Computed values

compound; space group; case; method; computed band gap [eV]
ordered Ba0.5Sr1.5Zn; P4mm; (110) surface, 5.5 Å thick film; HSE; 0.00
InAlO3; Cmc21; -; DD-r2SCANH; 5.39
HfTaSi; P4/nmm; (100) surface, 9.5 Å film; HSE; 0.00
BaAgCuSe2; Cmme; -; DD-RSH-CAM; 2.22